Relaxed structures from a DFT study of Co(CO)3(NO) adsorbed on bare monoclinic HfO2(-111)

They can include metastable forms and reference structures, such as a clean host or a free molecule. Learned potentials proposed many of the starting structures, and made any amorphous part.

A slab (C3CoHf36NO76), relaxed in r2SCAN+rVV10 with the first 36 atoms held:
117
Lattice="11.8704 0 0 -4.9449 11.0328 0 0 0 30" pbc="T T F"
O 7.925 3.174 5
O 2.319 6.852 5
O -3.286 10.529 5
O 10.59 0.415 5.448
O 4.985 4.093 5.448
O -0.62 7.771 5.448
O 4.385 0.5 5.553
O -1.22 4.177 5.553
O 5.045 7.855 5.553
O 8.164 0.628 5.949
Hf 9.442 2.306 5.904
O 2.559 4.306 5.949
Hf 3.837 5.984 5.904
O -3.046 7.983 5.949
Hf -1.768 9.662 5.904
O 1.771 1.988 6.135
O 8.036 5.665 6.135
O 2.431 9.343 6.135
Hf 3.791 2.556 6.16
Hf -1.815 6.234 6.16
Hf 4.451 9.911 6.16
Hf 6.25 0.095 6.445
Hf 0.579 0.316 6.425
Hf 0.645 3.773 6.445
Hf 6.844 3.994 6.425
Hf 6.91 7.45 6.445
Hf 1.239 7.671 6.425
O 5.826 2.099 6.943
O 0.221 5.776 6.943
O 6.486 9.454 6.943
O -0.571 2.208 7.154
O 5.695 5.886 7.154
O 0.089 9.564 7.154
O 8.513 3.061 7.492
O 2.908 6.738 7.492
O -2.697 10.416 7.492
O 3.74 2.904 8.123
O -1.868 6.57 8.13
O 4.393 10.244 8.133
O 6.64 0.18 8.495
O 1.03 3.863 8.495
O 7.297 7.531 8.505
O 0.225 0.261 8.731
O 6.492 3.951 8.74
O 0.886 7.62 8.729
Hf 5.497 2.026 9.04
Hf -0.124 5.697 9.031
Hf 6.145 9.386 9.03
O 4.217 0.429 9.181
O -1.392 4.104 9.198
O 4.877 7.785 9.218
Hf -0.28 2.242 9.274
Hf 5.97 5.929 9.316
Hf 0.379 9.602 9.269
Hf 8.534 3.499 9.483
Hf 2.929 7.223 9.492
Hf -2.666 10.897 9.496
O 9.651 1.667 9.566
O 4.037 5.359 9.595
O -1.562 9.024 9.572
Hf 2.768 3.752 9.731
Hf -2.828 7.449 9.732
Hf 8.361 0.092 9.757
O 1.767 1.833 10.025
O 8.052 5.496 10.042
O 2.42 9.199 10.043
O 7.227 1.924 10.277
O 1.619 5.611 10.274
O -3.984 9.273 10.276
O 4.483 2.865 10.619
O -1.088 6.56 10.643
O 5.177 10.246 10.638
O -0.234 2.737 11.274
O 6.051 6.404 11.344
O 0.394 10.092 11.274
O 8.843 3.569 11.624
O 3.23 7.277 11.631
O -2.372 10.917 11.611
O 8.018 0.03 11.838
O 2.408 3.669 11.815
O -3.178 7.338 11.824
Hf 7.777 5.367 12.186
Hf 1.433 1.773 12.339
Hf 2 5.673 12.313
Hf 2.044 9.172 12.338
Hf -3.592 9.344 12.327
Hf 7.623 2.014 12.427
O 6.454 3.836 12.428
O 0.245 0.088 12.623
Hf 4.463 3.239 12.587
Hf -1.13 6.904 12.614
O 0.881 7.477 12.599
Hf 5.151 10.601 12.599
O 5.684 1.489 12.789
Hf -1.15 3.451 12.882
O 0.109 5.158 12.863
Hf 4.962 7.252 12.876
O 6.376 8.781 12.863
Hf -0.534 10.86 12.865
O 9.616 1.553 13.105
O 3.893 5.264 13.099
O -1.736 8.941 13.213
O 3.27 1.683 13.319
O -2.328 5.35 13.295
O 3.92 9.081 13.279
O 0.366 2.589 13.771
O 0.976 9.976 13.769
O 6.721 6.134 13.88
O 7.7 2.6 14.596
C 5.914 5.948 14.916
O 5.038 6.868 15.002
N 6.934 3.269 15.264
Co 5.953 4.361 15.936
O 3.053 4.136 16.092
C 4.193 4.213 16.062
C 6.263 5.182 17.477
O 6.499 5.728 18.451

A slab (C3CoHf36NO76), relaxed in r2SCAN+rVV10 with the first 36 atoms held:
117
Lattice="11.8704 0 0 -4.9449 11.0328 0 0 0 30" pbc="T T F"
O 7.925 3.174 5
O 2.319 6.852 5
O -3.286 10.529 5
O 10.59 0.415 5.448
O 4.985 4.093 5.448
O -0.62 7.771 5.448
O 4.385 0.5 5.553
O -1.22 4.177 5.553
O 5.045 7.855 5.553
O 8.164 0.628 5.949
Hf 9.442 2.306 5.904
O 2.559 4.306 5.949
Hf 3.837 5.984 5.904
O -3.046 7.983 5.949
Hf -1.768 9.662 5.904
O 1.771 1.988 6.135
O 8.036 5.665 6.135
O 2.431 9.343 6.135
Hf 3.791 2.556 6.16
Hf -1.815 6.234 6.16
Hf 4.451 9.911 6.16
Hf 6.25 0.095 6.445
Hf 0.579 0.316 6.425
Hf 0.645 3.773 6.445
Hf 6.844 3.994 6.425
Hf 6.91 7.45 6.445
Hf 1.239 7.671 6.425
O 5.826 2.099 6.943
O 0.221 5.776 6.943
O 6.486 9.454 6.943
O -0.571 2.208 7.154
O 5.695 5.886 7.154
O 0.089 9.564 7.154
O 8.513 3.061 7.492
O 2.908 6.738 7.492
O -2.697 10.416 7.492
O 3.734 2.895 8.135
O -1.865 6.56 8.125
O 4.392 10.234 8.129
O 6.634 0.182 8.496
O 1.038 3.86 8.505
O 7.293 7.532 8.501
O 0.225 0.27 8.734
O 6.493 3.947 8.74
O 0.886 7.614 8.729
Hf 5.476 2.035 9.046
Hf -0.11 5.697 9.03
Hf 6.148 9.384 9.03
O 4.213 0.434 9.199
O -1.384 4.103 9.203
O 4.879 7.784 9.228
Hf -0.282 2.25 9.303
Hf 5.964 5.926 9.309
Hf 0.378 9.598 9.266
Hf 8.55 3.506 9.468
Hf 2.93 7.212 9.498
Hf -2.675 10.903 9.498
O 9.641 1.663 9.554
O 4.031 5.354 9.573
O -1.567 9.032 9.553
Hf 8.367 0.071 9.736
Hf -2.824 7.459 9.713
Hf 2.78 3.746 9.765
O 8.054 5.5 10.02
O 2.418 9.187 10.032
O 1.757 1.842 10.054
O 7.228 1.919 10.271
O 1.623 5.598 10.292
O -3.992 9.281 10.263
O -1.076 6.576 10.624
O 5.177 10.251 10.636
O 4.521 2.894 10.661
O -0.293 2.696 11.326
O 6.014 6.337 11.346
O 0.383 10.064 11.272
O 8.835 3.562 11.604
O 3.238 7.262 11.638
O -2.402 10.898 11.604
O -3.182 7.356 11.782
O 3.065 11.026 11.81
O 2.419 3.665 11.855
Hf 7.792 5.361 12.149
Hf 7.601 1.993 12.323
Hf 2.001 5.666 12.337
Hf 2.044 9.154 12.339
Hf -3.614 9.339 12.319
Hf 1.392 1.769 12.352
O 6.513 3.812 12.631
Hf -1.126 6.92 12.589
O 0.887 7.466 12.599
Hf 5.119 10.585 12.604
O 0.214 0.085 12.655
Hf 4.457 3.214 12.684
O 5.699 1.459 12.793
O 6.339 8.788 12.814
O 0.107 5.151 12.886
Hf 4.971 7.213 12.911
Hf -0.55 10.831 12.86
Hf -1.188 3.463 12.99
O 9.479 1.553 13.17
O 3.894 5.281 13.163
O -2.319 5.391 13.216
O -1.749 8.94 13.209
O 3.257 1.635 13.291
O 3.911 9.057 13.306
O 0.359 2.589 13.806
O 6.875 6.331 13.767
O 0.967 9.957 13.765
C 6.325 6.134 14.96
O 4.866 3.221 15.059
O 5.258 6.808 15.082
O 9.547 3.583 15.22
C 5.761 3.772 15.573
N 8.569 4.159 15.594
Co 7.103 4.745 16.011
C 6.746 5.488 17.595
O 6.504 5.96 18.605

A slab (C3CoHf36NO76), relaxed in r2SCAN+rVV10 with the first 36 atoms held:
117
Lattice="11.8704 0 0 -4.9449 11.0328 0 0 0 30" pbc="T T F"
O 7.925 3.174 5
O 2.319 6.852 5
O -3.286 10.529 5
O 10.59 0.415 5.448
O 4.985 4.093 5.448
O -0.62 7.771 5.448
O 4.385 0.5 5.553
O -1.22 4.177 5.553
O 5.045 7.855 5.553
O 8.164 0.628 5.949
Hf 9.442 2.306 5.904
O 2.559 4.306 5.949
Hf 3.837 5.984 5.904
O -3.046 7.983 5.949
Hf -1.768 9.662 5.904
O 1.771 1.988 6.135
O 8.036 5.665 6.135
O 2.431 9.343 6.135
Hf 3.791 2.556 6.16
Hf -1.815 6.234 6.16
Hf 4.451 9.911 6.16
Hf 6.25 0.095 6.445
Hf 0.579 0.316 6.425
Hf 0.645 3.773 6.445
Hf 6.844 3.994 6.425
Hf 6.91 7.45 6.445
Hf 1.239 7.671 6.425
O 5.826 2.099 6.943
O 0.221 5.776 6.943
O 6.486 9.454 6.943
O -0.571 2.208 7.154
O 5.695 5.886 7.154
O 0.089 9.564 7.154
O 8.513 3.061 7.492
O 2.908 6.738 7.492
O -2.697 10.416 7.492
O 3.732 2.88 8.129
O -1.873 6.572 8.136
O 4.399 10.237 8.126
O 6.632 0.175 8.501
O 1.028 3.86 8.497
O 7.304 7.537 8.505
O 0.225 0.257 8.731
O 6.491 3.947 8.733
O 0.889 7.626 8.738
Hf 5.487 2.028 9.03
Hf 6.156 9.373 9.03
Hf -0.133 5.715 9.05
O 4.219 0.429 9.231
O -1.393 4.111 9.201
O 4.88 7.781 9.2
Hf -0.283 2.243 9.265
Hf 5.985 5.927 9.294
Hf 0.36 9.603 9.309
Hf 8.535 3.545 9.498
Hf 2.943 7.185 9.467
Hf -2.676 10.89 9.497
O 9.642 1.674 9.553
O 4.038 5.342 9.556
O -1.574 9.034 9.573
Hf 8.385 0.1 9.716
Hf 2.761 3.751 9.735
Hf -2.818 7.422 9.773
O 1.758 1.834 10.029
O 2.446 9.177 10.025
O 8.02 5.517 10.058
O 7.217 1.921 10.263
O 1.623 5.599 10.27
O -3.982 9.274 10.293
O 4.517 2.896 10.636
O 5.186 10.249 10.627
O -1.082 6.577 10.663
O -0.28 2.702 11.271
O 5.976 6.385 11.316
O 0.412 10.011 11.35
O 8.808 3.537 11.602
O 3.224 7.243 11.602
O -2.374 10.945 11.635
O 2.407 3.675 11.81
O 3.079 11.028 11.788
O -3.186 7.342 11.865
Hf 2.179 9.037 12.159
Hf 1.38 1.8 12.337
Hf 7.596 1.982 12.319
Hf 7.665 5.442 12.348
Hf 1.99 5.672 12.324
Hf -3.605 9.346 12.338
O 0.224 0.11 12.603
Hf 4.458 3.233 12.603
O 6.478 3.764 12.646
Hf 5.137 10.594 12.592
Hf -1.149 6.894 12.715
O 0.91 7.486 12.655
O 5.679 1.433 12.815
O 0.091 5.129 12.777
Hf -1.212 3.474 12.859
O 6.369 8.827 12.884
Hf -0.642 10.897 12.902
Hf 5.084 7.133 12.958
O 9.459 1.58 13.21
O 3.873 5.242 13.176
O -1.713 8.973 13.158
O 3.943 9.06 13.227
O 3.249 1.709 13.299
O -2.354 5.3 13.288
O 0.307 2.601 13.765
O 6.614 6.259 13.798
O 1.251 9.986 13.797
O -0.839 6.844 14.996
C 0.655 9.818 14.967
O -0.383 10.537 15.064
O 3.766 7.324 15.297
N -0.02 7.405 15.678
C 2.78 7.828 15.656
Co 1.191 8.394 16.104
C 1.519 9.365 17.57
O 1.706 10.002 18.5

A slab (C3CoHf36NO76), relaxed in r2SCAN+rVV10 with the first 36 atoms held:
117
Lattice="11.8704 0 0 -4.9449 11.0328 0 0 0 30" pbc="T T F"
O 7.925 3.174 5
O 2.319 6.852 5
O -3.286 10.529 5
O 10.59 0.415 5.448
O 4.985 4.093 5.448
O -0.62 7.771 5.448
O 4.385 0.5 5.553
O -1.22 4.177 5.553
O 5.045 7.855 5.553
O 8.164 0.628 5.949
Hf 9.442 2.306 5.904
O 2.559 4.306 5.949
Hf 3.837 5.984 5.904
O -3.046 7.983 5.949
Hf -1.768 9.662 5.904
O 1.771 1.988 6.135
O 8.036 5.665 6.135
O 2.431 9.343 6.135
Hf 3.791 2.556 6.16
Hf -1.815 6.234 6.16
Hf 4.451 9.911 6.16
Hf 6.25 0.095 6.445
Hf 0.579 0.316 6.425
Hf 0.645 3.773 6.445
Hf 6.844 3.994 6.425
Hf 6.91 7.45 6.445
Hf 1.239 7.671 6.425
O 5.826 2.099 6.943
O 0.221 5.776 6.943
O 6.486 9.454 6.943
O -0.571 2.208 7.154
O 5.695 5.886 7.154
O 0.089 9.564 7.154
O 8.513 3.061 7.492
O 2.908 6.738 7.492
O -2.697 10.416 7.492
O 3.736 2.892 8.128
O -1.878 6.55 8.129
O 4.393 10.244 8.134
O 6.641 0.174 8.502
O 1.023 3.847 8.504
O 7.293 7.54 8.493
O 0.228 0.272 8.729
O 6.492 3.938 8.732
O 0.891 7.619 8.732
Hf 5.484 2.023 9.035
Hf 6.139 9.376 9.03
Hf -0.113 5.707 9.055
O 4.223 0.427 9.2
O 4.866 7.79 9.205
Hf -0.301 2.242 9.301
O -1.383 4.103 9.271
Hf 5.987 5.926 9.265
Hf 0.379 9.59 9.275
O 9.626 1.668 9.549
Hf 8.526 3.526 9.49
Hf 2.923 7.194 9.524
O -1.575 9.041 9.538
Hf -2.667 10.877 9.461
O 4.055 5.349 9.569
Hf 2.773 3.789 9.733
Hf -2.833 7.441 9.74
Hf 8.368 0.07 9.753
O 1.776 1.833 10.037
O 8.029 5.509 10.043
O 2.429 9.177 10.061
O 7.217 1.911 10.297
O 1.624 5.588 10.286
O -3.989 9.291 10.271
O 4.511 2.876 10.636
O -1.081 6.65 10.611
O 5.196 10.266 10.645
O 6.019 6.461 11.254
O 0.392 10.029 11.295
O -0.279 2.557 11.362
O 8.839 3.532 11.613
O -2.386 10.943 11.579
O 3.179 7.206 11.661
O 2.425 3.647 11.805
O -3.176 7.386 11.823
O 3.076 11.015 11.841
Hf 1.528 1.698 12.181
Hf 7.628 5.484 12.322
Hf -3.602 9.375 12.33
Hf 7.605 1.97 12.36
Hf 2.072 9.083 12.352
O 6.487 3.785 12.532
O -0.049 5.064 12.508
Hf 1.978 5.601 12.459
Hf 4.481 3.229 12.605
Hf -1.155 6.904 12.615
Hf 5.144 10.577 12.614
O 0.27 0.156 12.742
O 0.876 7.4 12.706
Hf -1.351 3.508 12.821
O 6.369 8.846 12.822
O 5.717 1.469 12.888
Hf 5.058 7.152 12.85
Hf -0.506 10.798 12.895
O 3.997 5.244 13.115
O 9.539 1.555 13.171
O -2.394 5.374 13.227
O -1.747 9.01 13.206
O 3.276 1.655 13.297
O 3.939 9.032 13.31
O 0.554 2.738 13.843
O 6.584 6.293 13.758
O 1.004 9.929 13.78
O 1.691 4.569 14.424
C 0.713 3.803 14.617
O 8.445 3.287 15.098
O -0.778 6.846 15.098
N 9.574 3.454 15.419
C -0.786 5.766 15.529
Co -0.802 4.057 15.757
C 0.14 3.621 17.209
O 0.76 3.368 18.133
